First-principles data

VNbO$_{4}$(100) surface in Cmm2, No. 35, 6.6 Å thick film by r²SCAN -> net spin moment 0.3 μB/atom